Calculations on Al2Ge2Se3S [Fmm2] with PBEsol yield an E_f of -0.51 eV/atom.